Calculated properties

Q: What does r2SCAN meta-GGA give for Re<sub>2</sub>O<sub>6</sub>H (No. 38)?
A: The net magnetization is 0.0 μ_B/atom.

Q: What does GGA-PBE give for zirconium iron silicide (ZrFeSi) (No. 62)?
A: The minimum plasma frequency over all directions is 1.97 eV, the maximum plasma frequency over all directions is 2.22 eV, the Fermi velocity (RMS average) is 2.42 10⁵ m/s, the ρλ product is 27.8 10⁻¹⁶ Ω m², the ρλ figure of merit along the optimum axis is 25.6 10⁻¹⁶ Ω m² and the (ρλ)_max (worst axis) is 30.9 10⁻¹⁶ Ω m².

Q: What does linear response in PBEsol give for palladium selenide (PdSe<sub>2</sub>) (No. 205)?
A: The electron-phonon coupling constant λ is 0.95.

Q: What does r2SCAN meta-GGA give for sodium strontium rhenium oxide (NaSr<sub>2</sub>ReO<sub>6</sub>) (No. 87)?
A: The D<sub>calc</sub> is 6.02 g/cm^3, the formation energy with respect to competing phases is 16 meV per atom and the cohesive energy is 5.44 eV atom⁻¹.

Task: estimate the r2SCAN+rVV10 result for strontium silver iodide (Sr<sub>3</sub>Ag<sub>4</sub>I) (No. 166).
Answer: enthalpy of formation -0.6 eV atom⁻¹

Task: estimate the r2SCAN meta-GGA result for LaPO4 (P6222).
Answer: relative coherence contribution to the lattice thermal conductivity at 300 K (BTE, r2SCAN) 6 %, r2SCAN anisotropy ratio (max/min) of the lattice thermal conductivity κ<sub>L</sub> at 300 K 1.7, lattice thermal conductivity along the least conductive direction at 300 K (r2SCAN) 3.35 W/mK, average frequency-normalised phonon broadening at 300 K at the r2SCAN level 1.7 %, κ<sub>L</sub> along the highest-κ direction at 300 K (r2SCAN, BTE) 5.79 W/mK and Λ<sub>50</sub> at 300 K (phonon BTE, r2SCAN) 27.3 nm

Task: estimate the r2SCAN+D3 result for SbOBr (No. 62).
Answer: average volume per atom 25 Å³ per atom

Task: estimate the a learned potential, quasi-harmonic to first order, on a structure that the potential relaxed and DFT didn't result for YGeB (No. 109).
Answer: MLIP-predicted c-axis CTE at 300 K 5.8 ×10⁻⁶ K⁻¹

Task: estimate the HSE06 hybrid DFT result for BN (No. 187).
Answer: net magnetization 0.0 μ_B/atom

Q: What does r2SCAN, of the electrons alone, at long wavelengths give for rubidium thallium tungsten oxide (RbTlWO<sub>4</sub>) (No. 15)?
A: The refractive index (RI) is 1.787 and the n<sub>max</sub> − n<sub>min</sub> is 0.116.

Task: estimate the r2SCAN meta-GGA result for RuZnH2 (R-3m).
Answer: net magnetization 0.0 μ_B/atom

Task: estimate the r2SCAN meta-GGA result for Mg<sub>2</sub>SbN<sub>3</sub> (No. 15).
Answer: enthalpy of formation -0.5 eV atom⁻¹